Calculated properties

When ErAgSi (space group P$\bar{6}$2m) is calculated with DFT-HSE06, the calculated band gap is 0.0 eV.